crystal; symmetry; case; method; remark; result
AgScSe2O8; No. 12; conduction electrons; HSE06+SOC; -; "Seebeck coefficient at 300 K (doping 1e+18 per cm³) -412 μV/K; Seebeck coefficient at 300 K (doping 1e+19 per cm³) -221 μV/K; Seebeck coefficient at 300 K (doping 1e+20 per cm³) -78 μV/K; Seebeck coefficient at 300 K (doping 1e+21 per cm³) -42 μV/K"
zinc hydroxide fluoride; No. 62; conduction electrons; HSE06+SOC; -; "Seebeck coefficient at 300 K (doping 1e+18 per cm³) -380 μV/K; Seebeck coefficient at 300 K (doping 1e+19 per cm³) -192 μV/K; Seebeck coefficient at 300 K (doping 1e+20 per cm³) -57 μV/K"
Cu3Pt9B5; No. 189; conduction electrons; HSE06+SOC; -; "Seebeck coefficient at 300 K (doping 1e+18 per cm³) -12 μV/K; Seebeck coefficient at 300 K (doping 1e+19 per cm³) -12 μV/K; Seebeck coefficient at 300 K (doping 1e+20 per cm³) -12 μV/K; Seebeck coefficient at 300 K (doping 1e+21 per cm³) -10 μV/K"
calcium dihydroxide; No. 15; valence-band holes; HSE06+SOC; -; "Seebeck coefficient at 300 K (doping 1e+18 per cm³) 656 μV/K; Seebeck coefficient at 300 K (doping 1e+19 per cm³) 458 μV/K; Seebeck coefficient at 300 K (doping 1e+20 per cm³) 268 μV/K; Seebeck coefficient at 300 K (doping 1e+21 per cm³) 122 μV/K"
IrY3O6; No. 148; conduction electrons; r²SCAN+SOC; The electrons are so heavy that they may hop rather than move in bands, which the calculation assumes; "Seebeck coefficient at 300 K (doping 1e+18 per cm³) -767 μV/K; Seebeck coefficient at 300 K (doping 1e+19 per cm³) -568 μV/K; Seebeck coefficient at 300 K (doping 1e+20 per cm³) -370 μV/K; Seebeck coefficient at 300 K (doping 1e+21 per cm³) -170 μV/K"
Zn2CdMgS4; No. 121; conduction electrons; HSE06+SOC; -; "Seebeck coefficient at 300 K (doping 1e+18 per cm³) -298 μV/K; Seebeck coefficient at 300 K (doping 1e+19 per cm³) -124 μV/K; Seebeck coefficient at 300 K (doping 1e+20 per cm³) -33 μV/K"
ZnMg8N6; No. 193; conduction electrons; r²SCAN+SOC; -; "Seebeck coefficient at 300 K (doping 1e+18 per cm³) -284 μV/K; Seebeck coefficient at 300 K (doping 1e+19 per cm³) -114 μV/K; Seebeck coefficient at 300 K (doping 1e+20 per cm³) -30 μV/K"
PtLa2BaO5; No. 127; conduction electrons; HSE06+SOC; -; "Seebeck coefficient at 300 K (doping 1e+18 per cm³) -500 μV/K; Seebeck coefficient at 300 K (doping 1e+19 per cm³) -304 μV/K; Seebeck coefficient at 300 K (doping 1e+20 per cm³) -129 μV/K; Seebeck coefficient at 300 K (doping 1e+21 per cm³) -38 μV/K"
Sr2CaO3; P-3m1; electrons; HSE06+SOC; -; "Seebeck coefficient at 300 K (doping 1e+18 per cm³) -519 μV/K; Seebeck coefficient at 300 K (doping 1e+19 per cm³) -322 μV/K; Seebeck coefficient at 300 K (doping 1e+20 per cm³) -142 μV/K; Seebeck coefficient at 300 K (doping 1e+21 per cm³) -36 μV/K"
rubidium hexafluoroplatinate(IV); No. 164; conduction electrons; r²SCAN+SOC; The electrons are so heavy that they may hop rather than move in bands, which the calculation assumes; "Seebeck coefficient at 300 K (doping 1e+18 per cm³) -794 μV/K; Seebeck coefficient at 300 K (doping 1e+19 per cm³) -596 μV/K; Seebeck coefficient at 300 K (doping 1e+20 per cm³) -397 μV/K; Seebeck coefficient at 300 K (doping 1e+21 per cm³) -196 μV/K"
Er2O2CN2; No. 164; conduction electrons; r²SCAN+SOC; -; "Seebeck coefficient at 300 K (doping 1e+18 per cm³) -451 μV/K; Seebeck coefficient at 300 K (doping 1e+19 per cm³) -258 μV/K; Seebeck coefficient at 300 K (doping 1e+20 per cm³) -97 μV/K; Seebeck coefficient at 300 K (doping 1e+21 per cm³) -38 μV/K"
ZnMg3Se4; No. 215; valence-band holes; r²SCAN+SOC; -; "Seebeck coefficient at 300 K (doping 1e+18 per cm³) 578 μV/K; Seebeck coefficient at 300 K (doping 1e+19 per cm³) 381 μV/K; Seebeck coefficient at 300 K (doping 1e+20 per cm³) 196 μV/K; Seebeck coefficient at 300 K (doping 1e+21 per cm³) 69 μV/K"
Pd4Zr2HfSb4; No. 121; conduction electrons; r²SCAN+SOC; The undoped crystal's own electrons and holes change the coefficient by 10 μV/K or more up to 10¹⁸ per cm³ at 600 K and up to 10¹⁹ at 900 K, and the second set's often at heavier doping and lower temperature too. Those values hang on the gap, and on giving electrons and holes the same relaxation time. HSE06 gives these bands a gap of 0.77 eV; "Seebeck coefficient at 300 K (doping 1e+18 per cm³) -390 μV/K; Seebeck coefficient at 300 K (doping 1e+19 per cm³) -216 μV/K; Seebeck coefficient at 300 K (doping 1e+20 per cm³) -138 μV/K; Seebeck coefficient at 300 K (doping 1e+21 per cm³) -56 μV/K"
TiBa2S4; No. 62; valence-band holes; HSE06+SOC; -; "Seebeck coefficient at 300 K (doping 1e+18 per cm³) 542 μV/K; Seebeck coefficient at 300 K (doping 1e+19 per cm³) 347 μV/K; Seebeck coefficient at 300 K (doping 1e+20 per cm³) 180 μV/K; Seebeck coefficient at 300 K (doping 1e+21 per cm³) 85 μV/K"
caesium iodate; No. 160; conduction electrons; HSE06+SOC; -; "Seebeck coefficient at 300 K (doping 1e+18 per cm³) -444 μV/K; Seebeck coefficient at 300 K (doping 1e+19 per cm³) -249 μV/K; Seebeck coefficient at 300 K (doping 1e+20 per cm³) -86 μV/K; Seebeck coefficient at 300 K (doping 1e+21 per cm³) -32 μV/K"
Zn7P10; Fdd2; holes; HSE06+SOC; -; "Seebeck coefficient at 300 K (doping 1e+18 per cm³) 558 μV/K; Seebeck coefficient at 300 K (doping 1e+19 per cm³) 362 μV/K; Seebeck coefficient at 300 K (doping 1e+20 per cm³) 184 μV/K; Seebeck coefficient at 300 K (doping 1e+21 per cm³) 66 μV/K"